| Crystal | Space group | System | Functional | Remark | ω$_{max}$(Γ) [cm-1] |
|---|---|---|---|---|---|
| ordered Sc$_{0.5}$In$_{0.5}$N | R$\bar{3}$m | -1.2% uniaxial strain parallel to [1$\bar{1}$00] | PET-MAD-S 1.6+D3(BJ) (machine-learned potential) | without LO-TO splitting | 623 |